Computed values

tetragonal LiYAsH (space group P4/nmm) was studied in HSE06, where its calculated Eg equals 1.2 eV.